First-principles data

Co1 Mn6 Ni1 P8 (Cm, No. 8) was studied in DFT (r2SCAN) (remark: doubtful: it includes the strain energy of another functional's geometry), where its enthalpy of formation equals -0.5 eV per atom. Within DFT (r2SCAN), Ag3 Pt5 (Cmmm, No. 65) is found to have a lattice constant a of 7.800 Å, a lattice parameter b of 8.150 Å and a unit-cell parameter c of 3.996 Å. Ca1 In1 La1 Zn1 (F-43m, No. 216) was studied in DFT (r2SCAN), where its density of states N(E) averaged over approximately EF ± 0.2 eV equals 0.463 states/eV per atom and its ⟨vF⟩ equals 4.876 10⁵ m/s. Within WC, the (110) surface plane of Al1 In1 Ti2 (P4/mmm, No. 123) (8.1 Å thick) is found to have a density of states N(E) averaged over approximately EF ± 0.2 eV of 1.073 states/eV per atom.